First-principles data

At the B2GP-PLYP-D3(BJ)//ωB97X-D3(BJ) level, the gas-phase dissociative electron attachment e⁻ + SiMe2Cl2 → SiMe2Cl + Cl⁻ (remark: not checked against measurements) shows a thermochemical threshold Eth(0 K) of 1.36 eV.

According to transition-state theory on r2SCAN+rVV10, the reaction Zr(NMe2)4 → C8H23N4Zr* + H* (by C-H scission; Zr(NMe2)4 = tetrakis(dimethylamido)zirconium) at a full inhibitor layer of acetylacetone (enol) (bound by Hacac → C5H7O2* + ½ H2; 2.7 per nm²), less one molecule per cell, on bare W(110) (1.48 nm² cell, gas at 10 Pa) (remark: not checked against measurements; with estimated vibrations) has an activation energy for reaction out of the adsorbed state from the Arrhenius equation at 250 °C of 0.28 eV, a log10 of the prefactor of the reaction from the adsorbed state in s⁻¹ at 250 °C of 13.1, a base-10 logarithm of the unimolecular rate constant from the adsorbed state in s⁻¹ at 250 °C of 10.4, a log10 of the reverse rate constant in s⁻¹ at 250 °C of 2.1 and a log10 of the probability of reaction per gas-surface collision at 250 °C of -4.1.

At the r2SCAN+rVV10 level, a 5-layer MoS2 slab with the stacking sequence AbA-BcB-AbA-CaC-AbA (bottom-up stacking notation, uppercase anions) (remark: not checked against measurements) shows a site-averaged electrostatic potential difference φ_5 − φ_4 (layers indexed bottom to top) of -61.7 mV and an interlayer charge transfer (electrons moving from layer 4 up to layer 5) of 1.81 ×10¹² cm⁻².

At the scalar-relativistic r2SCAN level, the hydrogen–tellurium neutral-atom pair in isolation (lowest state found, referenced to the free atoms) (remark: not checked against measurements) shows a pair potential V(r) at r = 0.6 Å of 73.25 eV, a pair potential V(r) at r = 0.7 Å of 44.83 eV, a pair potential V(r) at r = 0.8 Å of 27.26 eV, a pair potential V(r) at r = 0.9 Å of 15.93 eV, a pair potential V(r) at r = 1 Å of 8.578 eV and a pair potential V(r) at r = 1.1 Å of 3.835 eV.

According to a collision-limit estimate on CCSD(T)//PBE0-D3(BJ) with Lindemann falloff, the gas-phase reaction cyclo[C(CCH)CHCHCHCHCH] → cyclo[C(CCH)CHCCHCHCH] + H (remark: not checked against measurements) has a decadic logarithm of the maximum rate coefficient in s⁻¹ at 300 °C in 100 Pa of N2 of -25.7.

At the PBE0-D3(BJ) on r2SCAN+rVV10 geometries level, one Ar atom in Al2SiO5 in the amorphous state (at the migration bottleneck of one glass model, inside a ring with 5 Al and 5 O members, centred 1.04 Å from the nearest atom before gas insertion, tightest contact 2.46 Å from guest Ar to host O) (remark: not checked against measurements; a learned potential made the glass; bonds of the glass change) shows a permeation barrier (highest point on the lowest-barrier path through the glass, relative to the free gas) of 4.06 eV and a migration barrier from the lowest-energy site to the highest saddle point on the most favorable path through the glass of 3.24 eV.

According to PBE0-D3(BJ)//ωB97X-D3(BJ), the gas-phase reaction CH3C(O)OH + SiH(OSiH3)3 → H2 + Si(OSiH3)3(OC(O)(CH3)) (second reactant: a molecular model of a hydride; surface modeled: silica) (remark: not checked against measurements) has a H(products) − H(reactants) at 298 K of -99.3 kJ mol⁻¹.

According to ωB97M-V/SMD//B3LYP-D4, the aqueous cleavage of the Si-O bond of SiF-O at a corner of the cage Si4O6, whose other corners bear H (a cluster model of SiO2) by HF2⁻ (associative pathway, 3 additional explicit waters, etchant concentration 1 mol/L) (remark: this method missed its lab check) has a gas-phase electronic contribution to ΔG‡ at 25 °C of -57.8 kJ mol⁻¹, a continuum solvation correction ΔΔG_solv to the free-energy barrier at 25 °C of 31.0 kJ mol⁻¹, a zero-point vibrational energy (ZPVE) contribution to the Gibbs energy of activation at 25 °C of 5.9 kJ mol⁻¹, a thermal enthalpy contribution to the Gibbs free energy of activation at 25 °C of 1.4 kJ mol⁻¹ and a −TΔS contribution to ΔG‡ at 25 °C of 52.6 kJ mol⁻¹.

At the rev-vdW-DF2 level, SiCl3* → SiCl2* + Cl* on Mo(111) (remark: not checked against measurements) shows a ΔE_rxn (species adsorbed separately) of -0.72 eV.

According to rev-vdW-DF2 on r2SCAN+rVV10 geometries, isolated Mo atom on a suspended pristine GaS monolayer (remark: the same calculation in r2SCAN+rVV10 missed its lab check; the top is a crossing of two electronic states; the highest hop lies on one face, not in the crossing) has a transition-state energy relative to the isolated atom, for passage through the sheet of -0.63 eV.

According to scalar-relativistic CCSD(T), the silicon–bromine neutral-atom pair in isolation (lowest state found, referenced to the free atoms) (remark: not checked against measurements) has a pair potential V(r) at r = 1.8 Å of -1.175 eV and a pair potential V(r) at r = 2 Å of -3.136 eV.

At the PBE0-D3(BJ)//ωB97X-D3(BJ) level, gaseous NbMe2⁺ (triplet, cation of: dimethylniobium) (remark: the singlet is spin-contaminated, so the true gap is probably about twice this) shows an Eel(S = 0) − Eel(S = 1) of 0.30 eV.

According to HSE06 (partly with r2SCAN force constants) + T-matrix and Boltzmann transport, a chlorine substitutional on arsenic in cubic GaAs (neutral, Cl relaxed off-center, defect concentration 1 × 10²⁰ cm⁻³, 300 K, RTA) (remark: the same calculation in r2SCAN missed its lab check; rough, as an atom is too loosely held to be harmonic) has a phonon frequency at 50% thermal conductivity accumulation of 2.1 THz and a phonon mean-free-path threshold below which 50% of heat conduction occurs of 38 nm.

At the rev-vdW-DF2 level, substitutional W–Se vacancy complex, with W at the Mo site, in freestanding monolayer 2H-MoSe2 (remark: such values missed their lab check) shows a trap level Et − Ev (0/1-) of 1.37 eV, a trap depth Ec − Et (0/1-) of 0.13 eV and a (0/-1) charge transition level relative to the vacuum level of -4.17 eV.

According to DFT (r2SCAN), the asymmetric 51.7° grain boundary (6 -8 5)/(2 0 -1) (Σ25) in CsCl-type NiAl (remark: may depend on the cell's size) has a radius of the largest empty sphere, measured to the nearest nucleus of 1.99 angstrom.

At the r2SCAN+rVV10 level, a full inhibitor layer of ethanol (bound by EtOH + OH* → C2H5O* + H2O) on Cu2O(100) surface bearing 5.6 bridging OH groups per nm², representing the native oxide of copper (supercell area 1.43 nm², surface density 5.6 molecules per nm²) shows a mean surface-adsorbate O-Cu bond length of 1.85 angstrom, a Bader charge of the largest adsorbed moiety of a molecule, averaged over the molecules of -0.61 e and a μ_cell(inhibited) − μ_cell(uninhibited), positive for the positive end outward of 0.39 e Å.